Computed values

crystal, symmetry, theory, density of states N(E) averaged over approximately E_F ± 0.4 eV [states/eV per atom]
α-Ta2C, P-3m1, GGA-PBEsol, 0.287